Computed values

[HSE06 on r2SCAN+rVV10 geometries] rock salt GaN with Li on 12.5% of the cation sites and Hf on 25% of the cation sites, stress-free, one quasi-random Ga30Hf12Li6N48 cell (remark: the same calculation in r2SCAN+rVV10 missed its lab check): energy relative to the wurtzite phase = 312.2 meV per formula unit